DFT results

Gd2MnCo2 (space group Immm) / PBEsol (remark: not the ground state) / enthalpy of formation: -0.08 eV atom⁻¹
V2Zr2CN3 (space group Pm) / PBEsol / enthalpy of formation: -1.30 eV atom⁻¹